## DyNd4Ni6Pb11 (Cmmm, no. 65)
PBE results
volume: 24.0 Å³ per atom